Simulation summary

Q: What does r²SCAN give for LuGaC [Cmcm]?
A: The smallest unscreened plasma frequency for any polarisation direction is 1.95 eV, the highest Drude plasma frequency along any direction is 3.70 eV, the rms Fermi velocity is 6.17 10⁵ m/s, the bulk resistivity times mean free path, ρ_0λ is 41.9 10⁻¹⁶ Ω m², the resistivity times electron mean free path along the axis where the product is smallest is 26.2 10⁻¹⁶ Ω m² and the (ρλ)_max (worst axis) is 67.9 10⁻¹⁶ Ω m².

Task: estimate the GGA-PBE result for NbCrGe [P-62m].
Answer: smallest unscreened plasma frequency for any polarisation direction 1.46 eV, highest Drude plasma frequency along any direction 2.25 eV, rms Fermi velocity 1.75 10⁵ m/s, bulk resistivity times mean free path, ρ_0λ 30.0 10⁻¹⁶ Ω m², resistivity times electron mean free path along the axis where the product is smallest 18.4 10⁻¹⁶ Ω m² and (ρλ)_max (worst axis) 44.0 10⁻¹⁶ Ω m²

Q: What does GGA-PBEsol give for PrPt4B [P6/mmm]?
A: The smallest unscreened plasma frequency for any polarisation direction is 2.70 eV, the highest Drude plasma frequency along any direction is 5.42 eV, the rms Fermi velocity is 5.47 10⁵ m/s, the bulk resistivity times mean free path, ρ_0λ is 19.9 10⁻¹⁶ Ω m², the resistivity times electron mean free path along the axis where the product is smallest is 11.0 10⁻¹⁶ Ω m² and the (ρλ)_max (worst axis) is 33.5 10⁻¹⁶ Ω m².

Q: What does r²SCAN give for Ru3Rh3Ge8 [I-4]?
A: The smallest unscreened plasma frequency for any polarisation direction is 1.66 eV, the highest Drude plasma frequency along any direction is 2.18 eV, the bulk resistivity times mean free path, ρ_0λ is 35.6 10⁻¹⁶ Ω m² and the resistivity times electron mean free path along the axis where the product is smallest is 29.7 10⁻¹⁶ Ω m².

Q: What does r²SCAN give for Cs6TlPb8 [R-3]?
A: The smallest unscreened plasma frequency for any polarisation direction is 0.21 eV, the highest Drude plasma frequency along any direction is 3.59 eV, the rms Fermi velocity is 8.86 10⁵ m/s, the bulk resistivity times mean free path, ρ_0λ is 103.3 10⁻¹⁶ Ω m², the resistivity times electron mean free path along the axis where the product is smallest is 34.8 10⁻¹⁶ Ω m² and the spin polarization of the current (negative for minority spin) is 0.0 %.

Q: What does r²SCAN give for KAg4Sb2 [R-3m]?
A: The smallest unscreened plasma frequency for any polarisation direction is 0.56 eV, the highest Drude plasma frequency along any direction is 4.55 eV, the rms Fermi velocity is 7.27 10⁵ m/s, the bulk resistivity times mean free path, ρ_0λ is 27.4 10⁻¹⁶ Ω m², the resistivity times electron mean free path along the axis where the product is smallest is 18.4 10⁻¹⁶ Ω m² and the spin polarization of the current (negative for minority spin) is 0.0 %.

Q: What does r²SCAN+rVV10 give for Ca3BiF4 [P4/mmm]?
A: The smallest unscreened plasma frequency for any polarisation direction is 0.06 eV, the highest Drude plasma frequency along any direction is 5.17 eV, the rms Fermi velocity is 12.77 10⁵ m/s, the bulk resistivity times mean free path, ρ_0λ is 35.2 10⁻¹⁶ Ω m², the resistivity times electron mean free path along the axis where the product is smallest is 23.5 10⁻¹⁶ Ω m² and the spin polarization of the current (negative for minority spin) is 0.0 %.

Q: What does GGA-PBEsol give for NiBi2Se [R-3m]?
A: The smallest unscreened plasma frequency for any polarisation direction is 1.95 eV, the highest Drude plasma frequency along any direction is 3.86 eV, the rms Fermi velocity is 5.10 10⁵ m/s, the bulk resistivity times mean free path, ρ_0λ is 23.9 10⁻¹⁶ Ω m², the resistivity times electron mean free path along the axis where the product is smallest is 18.5 10⁻¹⁶ Ω m² and the (ρλ)_max (worst axis) is 56.8 10⁻¹⁶ Ω m².

Q: What does r²SCAN+rVV10 give for RbTh2Se6 [Immm]?
A: The smallest unscreened plasma frequency for any polarisation direction is 0.05 eV, the highest Drude plasma frequency along any direction is 6.91 eV, the rms Fermi velocity is 15.39 10⁵ m/s, the bulk resistivity times mean free path, ρ_0λ is 47.3 10⁻¹⁶ Ω m², the resistivity times electron mean free path along the axis where the product is smallest is 15.8 10⁻¹⁶ Ω m² and the spin polarization of the current (negative for minority spin) is 0.0 %.

Q: What does r²SCAN give for PtTe [R-3m]?
A: The smallest unscreened plasma frequency for any polarisation direction is 3.11 eV, the highest Drude plasma frequency along any direction is 5.32 eV, the rms Fermi velocity is 6.39 10⁵ m/s, the bulk resistivity times mean free path, ρ_0λ is 14.7 10⁻¹⁶ Ω m², the resistivity times electron mean free path along the axis where the product is smallest is 11.7 10⁻¹⁶ Ω m² and the (ρλ)_max (worst axis) is 30.9 10⁻¹⁶ Ω m².

Task: estimate the GGA-PBE result for LiIr2Be [Fm-3m].
Answer: smallest unscreened plasma frequency for any polarisation direction 10.05 eV, highest Drude plasma frequency along any direction 10.05 eV, rms Fermi velocity 7.32 10⁵ m/s, bulk resistivity times mean free path, ρ_0λ 3.9 10⁻¹⁶ Ω m², resistivity times electron mean free path along the axis where the product is smallest 3.9 10⁻¹⁶ Ω m² and (ρλ)_max (worst axis) 3.9 10⁻¹⁶ Ω m²

Q: What does r²SCAN give for ScCuBeP2 [P3m1]?
A: The smallest unscreened plasma frequency for any polarisation direction is 0.90 eV, the highest Drude plasma frequency along any direction is 0.91 eV, the rms Fermi velocity is 2.95 10⁵ m/s, the bulk resistivity times mean free path, ρ_0λ is 185.1 10⁻¹⁶ Ω m², the resistivity times electron mean free path along the axis where the product is smallest is 180.6 10⁻¹⁶ Ω m² and the (ρλ)_max (worst axis) is 187.4 10⁻¹⁶ Ω m².